First-principles data

Formula	Case	Functional	Remark	Result
(001) face of silicon (2×1 structure, rest of the surface covered with H)	band of the scissor of SiH2 bonded to Cl and Si (one mode per cell) at the reacting site after the step SiH2Cl2(g) → SiH2Cl* + Cl* (at the two atoms of one dimer (bare Si and bare Si)), 2.4 nm² cell	rev-vdW-DF2	the product may have lower forms	harm. freq. 895 cm-1
(101) surface of α-cristobalite SiO2 with 4.9 Q³ silanols/nm²	band of the umbrella of CH3 bonded to C (6 modes per cell) at the reacting site after the step O-H* + Mo(NtBu)2(NMe2)2 → O-Mo(NtBu)2(NMe2)* + HNMe2, 1.6 nm² cell	r2SCAN+rVV10	such values missed their lab check in r2SCAN+rVV10; the product may have lower forms	intensity-weighted mean harmonic frequency 1372 cm-1; harmonic frequency with H replaced by D 1040 cm-1
pristine β-Si3N4(0001)	gain peak (mostly the antisymmetric deformation of CH3 bonded to N) in the infrared difference spectrum (after less before, reacting groups only, field normal to the surface, 20 cm-1 line width) of the step Hf(NEtMe)4 → Hf(NEtMe)3* + NEtMe*, 1.5 nm² cell	r2SCAN+rVV10	such values missed their lab check in r2SCAN+rVV10; the product may have lower forms	harm. freq. 1508 cm-1